Computed values

(101) face of alpha-cristobalite SiO2 carrying 4.9 hydroxyls per square nanometre as single silanols, O atom (in Cl3H2HfO3Si; bonded to H and Si; accepting an H bond from O, donating an H bond to O; one of 2 alike) of the adsorbed product of the step Si-O-H* + HfCl4 → Si-O-HfCl3* + HCl (earlier: SiCl4 binds at O-H and loses Cl as HCl, then H2O replaces the grafted group's Cl with OH, releasing HCl (three times)), coverage 0.61 per nm²
functional: r2SCAN on r2SCAN+rVV10 geometries
remark: the product may have lower forms
ground-state Bader charge of O: -1.51 e
Q_Bader of O (final state, incl. core-hole charge): -0.87 e
adsorbate Bader electron gain in the core-hole state (overstates charge transfer): 0.13
spread of the O 1s initial-state shifts across like atoms (highest minus lowest): 0.11 eV